Task: estimate the PBEsol+D3(BJ) result for K2Li4PSb (Pmm2).
Answer: formation enthalpy -0.60 eV/atom

Q: What does rev-vdW-DF2 give for AlPbO3 (P-31m) (remark: doubtful: it includes the strain energy of another functional's geometry)?
A: The formation enthalpy is -2.03 eV/atom.

Q: What does PET-OMat-S (machine-learned potential) give for PtAuSn4 (P4/mmm) (remark: without LO-TO splitting)?
A: The top zone-centre optical mode is 137 cm-1.

Task: estimate the N12 result for NaScBi2O6 (R3) ((0001)-plane biaxial strain: +3%) (remark: doubtful).
Answer: direction-averaged optical dielectric constant 6.939 and static refractive index n(0) averaged over directions 2.634